Crystal	Space group	Case	Theory	Remark	Result
KSeS7	Cm	-	rVV10	-	volume per atom 27.2 Å³ per atom
Ba3HfZrTiO9	P3m1	+2% biaxial strain in the (0001) plane, other dimensions held	DFT-HSE06	-	lowest optical phonon frequency at Γ (imaginary shown as negative) -47.53 cm⁻¹
scheelite scandium orthovanadate	-	-	r2SCAN+D3(BJ)-ATM	-	ΔEf -3.14 eV per atom
Ga4P3As	R-3m	-	DFT-PBEsol	-	DOS near EF (about ±0.2 eV) 0.470 states/eV per atom
MgNiP	I4/mmm	-	DFT-r2SCAN	-	DOS near EF (about ±0.2 eV) 0.232 states/eV per atom; Drude plasma energy ħω_p averaged over directions 3.961 eV; intraband plasma energy for polarisation parallel to the basal plane 4.495 eV; c-axis Drude plasma frequency 2.580 eV; product of resistivity and electron mean free path, averaged over directions 20.58 10⁻¹⁶ Ω m²; ab-plane ρ × λ 16.49 10⁻¹⁶ Ω m²
YAgO2	P63/mmc	-	DFT (LDA)	-	volume per atom 15.5 Å³ per atom
Ir3Co	Pm-3m	-	DFT-r2SCAN	doubtful: a missing or small moment may come from starting with too little spin, or none	ρ_calc 19.86 g/cm3; mean NN distance 2.659 angstrom; length of lattice vector a 3.760 angstrom; mean distance d_avg of the 12 nearest atoms from the Co site 2.659 angstrom
Ba3Ti2S7	I4/mmm	on the lattice of Ba3Hf2S7	DFT-HSE06	-	computed band gap 0.67 eV